DFT results

| Crystal | Theory | Remark | φBn [eV] | φBp [eV] |
|---|---|---|---|---|
| cubic nickel monoaluminide (110) deposited on cubic sodium sulfide (111) | r²SCAN+rVV10 with HSE06 band edges | this method failed a lab check: a barrier's change between two metals on one substrate | 1.80 | 1.78 |
| Sn4As3/aluminum nitride (0001) interface | r²SCAN with HSE06 band edges | this method failed its lab check | 2.15 | 3.46 |